We ran G0W0@ωB97X-D3(BJ)//ωB97X-D3(BJ) on gaseous BCl(OtBu) (name: (tert-butoxo)chloroboron) (remark: not checked against measurements) and found that its binding energy of occupied level 1, counted from the highest, with levels of like energy grouped is 8.2 eV, its binding energy of occupied level 2, counted from the highest, with levels of like energy grouped is 11.4 eV, its binding energy of occupied level 3, counted from the highest, with levels of like energy grouped is 11.8 eV, its binding energy of occupied level 4, counted from the highest, with levels of like energy grouped is 12.2 eV, its binding energy of occupied level 5, counted from the highest, with levels of like energy grouped is 12.4 eV and its binding energy of occupied level 6, counted from the highest, with levels of like energy grouped is 12.5 eV.
We ran G0W0@ωB97X-D3(BJ)//ωB97X-D3(BJ) on gaseous Ga(GeH3)Cl2 (name: dichloro(germyl)gallium) and found that its binding energy of occupied level 1, counted from the highest, with levels of like energy grouped is 10.6 eV.
When gaseous TiF2(NMe2)2 (name: bis(dimethylamido)difluorotitanium) is calculated with G0W0@ωB97X-D3(BJ)//ωB97X-D3(BJ) (remark: not checked against measurements), the binding energy of occupied level 1, counted from the highest, with levels of like energy grouped is 8.8 eV, the binding energy of occupied level 2, counted from the highest, with levels of like energy grouped is 9.2 eV, the binding energy of occupied level 3, counted from the highest, with levels of like energy grouped is 11.6 eV, the binding energy of occupied level 4, counted from the highest, with levels of like energy grouped is 11.9 eV, the binding energy of occupied level 5, counted from the highest, with levels of like energy grouped is 13.4 eV and the binding energy of occupied level 6, counted from the highest, with levels of like energy grouped is 13.5 eV.
When gaseous SiH(NMe2) (name: (dimethylamido)hydridosilicon) is calculated with G0W0@ωB97X-D3(BJ)//ωB97X-D3(BJ), the binding energy of occupied level 1, counted from the highest, with levels of like energy grouped is 8.6 eV, the binding energy of occupied level 2, counted from the highest, with levels of like energy grouped is 9.7 eV, the binding energy of occupied level 3, counted from the highest, with levels of like energy grouped is 12.3 eV, the binding energy of occupied level 4, counted from the highest, with levels of like energy grouped is 13.5 eV, the binding energy of occupied level 5, counted from the highest, with levels of like energy grouped is 14.3 eV and the binding energy of occupied level 6, counted from the highest, with levels of like energy grouped is 14.6 eV.
When gaseous HfF2(OH) (name: difluoro(hydroxo)hafnium) is calculated with G0W0@ωB97X-D3(BJ)//ωB97X-D3(BJ) (remark: not checked against measurements), the binding energy of occupied level 1, counted from the highest, with levels of like energy grouped is 7.6 eV, the binding energy of occupied level 2, counted from the highest, with levels of like energy grouped is 12.8 eV, the binding energy of occupied level 3, counted from the highest, with levels of like energy grouped is 14.7 eV, the binding energy of occupied level 4, counted from the highest, with levels of like energy grouped is 14.9 eV, the binding energy of occupied level 5, counted from the highest, with levels of like energy grouped is 15.6 eV and the binding energy of occupied level 6, counted from the highest, with levels of like energy grouped is 17.8 eV.
We ran G0W0@ωB97X-D3(BJ)//ωB97X-D3(BJ) on gaseous In(allyl)Me2 (name: (allyl)dimethylindium) and found that its binding energy of occupied level 1, counted from the highest, with levels of like energy grouped is 8.2 eV.
We ran G0W0@ωB97X-D3(BJ)//ωB97X-D3(BJ) on gaseous ScCl2(NCO) (name: dichloro(isocyanato)scandium) (remark: not checked against measurements) and found that its binding energy of occupied level 1, counted from the highest, with levels of like energy grouped is 11.3 eV, its binding energy of occupied level 2, counted from the highest, with levels of like energy grouped is 11.5 eV, its binding energy of occupied level 3, counted from the highest, with levels of like energy grouped is 12.1 eV, its binding energy of occupied level 4, counted from the highest, with levels of like energy grouped is 12.3 eV, its binding energy of occupied level 5, counted from the highest, with levels of like energy grouped is 12.8 eV and its binding energy of occupied level 6, counted from the highest, with levels of like energy grouped is 13.2 eV.
When gaseous MoCp2Me2 (name: bis(cyclopentadienyl)dimethylmolybdenum) is calculated with G0W0@ωB97X-D3(BJ)//ωB97X-D3(BJ) (remark: not checked against measurements), the binding energy of occupied level 1, counted from the highest, with levels of like energy grouped is 6.0 eV, the binding energy of occupied level 2, counted from the highest, with levels of like energy grouped is 8.4 eV, the binding energy of occupied level 3, counted from the highest, with levels of like energy grouped is 8.8 eV, the binding energy of occupied level 4, counted from the highest, with levels of like energy grouped is 9.0 eV, the binding energy of occupied level 5, counted from the highest, with levels of like energy grouped is 9.5 eV and the binding energy of occupied level 6, counted from the highest, with levels of like energy grouped is 9.8 eV.